Calculated properties

Within HISS + one-dimensional multiphonon theory with HSE06 coupling, the Li–Zn complex (Li_Ga–Zn_Ga) in hexagonal GaN (overall spin moment 2 μB when the defect charge is -1, 1 μB when it is -2) (remark: the pair isn't bound at some charges; from an extrapolated curve; near or past the s-wave limit, so it only shows fast capture; such values missed their lab check badly, and real capture can be far faster) is found to have a direct multiphonon-emission cross section for valence-band hole capture at room temperature, q = -2 of 4.9e-14 cm².
Interstitial H next to interstitial O in 4H-SiC in P63mc (net spin 1 μB at charge 0 and 0 μB at charge -1, in a metastable form at charge 0) was studied in HSE06 + one-dimensional multiphonon theory (remark: one charge is never the lowest (negative U); other routes probably dominate; such values missed their lab check badly, and real capture can be far faster), where its direct multiphonon electron capture cross-section at room temperature, charge state 0 equals 6.9e-21 cm², its direct multiphonon electron capture cross-section at 150 K, charge state 0 equals 5.7e-21 cm², its direct multiphonon electron capture cross-section at 450 K, charge state 0 equals 1.6e-20 cm², its direct multiphonon electron capture coefficient at room temperature for the defect in charge state 0 equals 1.4e-13 cm³/s and its local Arrhenius activation energy of the electron-capture cross-section σ_n at about 300 K, trap charge 0 before capture equals 0.03 eV.
Within r2SCAN + one-dimensional multiphonon theory with HSE06 coupling, Fe on the Hf site in HfZrO4 in Pc (overall spin moment 5 μB when the defect charge is -1, 4 μB when it is -2) (remark: such values missed their lab check badly, and real capture can be far faster) is found to have a direct multiphonon electron capture cross-section at room temperature, charge state -1 of 1.9e-19 cm².
Interstitial Ni in monoclinic HfO2 in P21/c (net spin 1 μB at charge -1 and 0 μB at charge -2) was studied in HISS + one-dimensional multiphonon theory with HSE06 coupling (remark: one charge is never the lowest (negative U); a lower electronic state was found; one vibration describes it poorly; such values missed their lab check badly, and real capture can be far faster), where its direct multiphonon electron capture cross-section at room temperature, charge state -1 equals 7.5e-21 cm².
Within HSE06 + one-dimensional multiphonon theory, vanadium on the Ga site in β-Ga2O3 in C2/m (Ga site surrounded by 6 O atoms averaging 2.00 Å away, m_tot(q = +2) = 0 μB, m_tot(q = +1) = 1 μB, q = +2 not in its ground-state configuration) (remark: other routes probably dominate; depends on where the coupling is taken; such values missed their lab check badly, and real capture can be far faster) is found to have a direct multiphonon electron capture cross-section at room temperature, charge state +2 of 3.9e-23 cm², a direct multiphonon electron capture cross-section at 150 K, charge state +2 of 2.9e-24 cm², a direct multiphonon electron capture cross-section at 450 K, charge state +2 of 5.6e-22 cm², a direct multiphonon electron capture coefficient at room temperature for the defect in charge state +2 of 8.9e-16 cm³/s and a local Arrhenius activation energy of the electron-capture cross-section σ_n at about 300 K, trap charge +2 before capture of 0.15 eV.
Within r2SCAN + one-dimensional multiphonon theory with HSE06 coupling, Zn on Al's site next to interstitial H in alpha-Al2O3 in R-3c (net spin 0 μB at charge 0 and 1 μB at charge -1, in a metastable form at charge 0) (remark: one charge is never the lowest (negative U); one vibration describes it poorly; from an extrapolated curve; such values missed their lab check badly, and real capture can be far faster) is found to have a direct multiphonon electron capture cross-section at room temperature, charge state 0 of 7.4e-20 cm².
Mn on the In site in bixbyite In2O3 in Ia-3 (In site surrounded by 6 O atoms averaging 2.19 Å away, m_tot(q = +1) = 3 μB, m_tot(q = 0) = 4 μB, q = +1 not in its ground-state configuration) was studied in HISS + one-dimensional multiphonon theory with HSE06 coupling (remark: the host also self-traps holes; such values missed their lab check badly, and real capture can be far faster), where its direct multiphonon-emission cross section for valence-band hole capture at room temperature, q = 0 equals 8e-16 cm².
Sn on Si's site next to Zn on Si's site in diamond cubic Si in Fd-3m (net spin 0 μB at charge 0 and 1 μB at charge -1) was studied in r2SCAN + one-dimensional multiphonon theory with HSE06 coupling (remark: other routes probably dominate; such values missed their lab check badly, and real capture can be far faster), where its direct multiphonon electron capture cross-section at room temperature, charge state 0 equals 3e-21 cm².
The Sc–H complex (Sc_Al–H_i) in wurtzite AlN (overall spin moment 1 μB when the defect charge is 0, 0 μB when it is -1) was studied in HSE06 + one-dimensional multiphonon theory (remark: one charge is never the lowest (negative U); such values missed their lab check badly, and real capture can be far faster), where its direct multiphonon electron capture cross-section at room temperature, charge state 0 equals 1.7e-21 cm², its direct multiphonon electron capture cross-section at 150 K, charge state 0 equals 6.8e-22 cm², its direct multiphonon electron capture cross-section at 450 K, charge state 0 equals 9e-21 cm², its direct multiphonon electron capture coefficient at room temperature for the defect in charge state 0 equals 3.7e-14 cm³/s and its local Arrhenius activation energy of the electron-capture cross-section σ_n at about 300 K, trap charge 0 before capture equals 0.08 eV.
Within HISS + one-dimensional multiphonon theory with HSE06 coupling, the C–vacancy complex (C_As–V_As) in zinc-blende GaAs (overall spin moment 1 μB when the defect charge is +1, 0 μB when it is 0) (remark: one charge is never the lowest (negative U); one vibration describes it poorly; such values missed their lab check badly, and real capture can be far faster) is found to have a direct multiphonon-emission cross section for valence-band hole capture at room temperature, q = 0 of 1.9e-16 cm².
Hg on the Ti site in rutile (TiO2) (μ_tot(q = 0) = 0 μB, μ_tot(q = -1) = 1 μB, q = 0 in a metastable atomic configuration) was studied in HSE06 + one-dimensional multiphonon theory (remark: one charge is never the lowest (negative U); depends on the cell's size; the host also self-traps holes; other routes probably dominate; such values missed their lab check badly, and real capture can be far faster), where its direct multiphonon-emission cross section for valence-band hole capture at room temperature, q = -1 equals 2.3e-18 cm², its direct multiphonon-emission cross section for valence-band hole capture at 150 K, q = -1 equals 3.9e-18 cm², its direct multiphonon-emission cross section for valence-band hole capture at 450 K, q = -1 equals 1.6e-18 cm², its hole capture coefficient C_p at room temperature by direct multiphonon capture, initial charge state -1 equals 1.7e-11 cm³/s and its apparent activation energy E_σ for hole capture at charge -1, from the cross-section near 300 K equals -0.02 eV.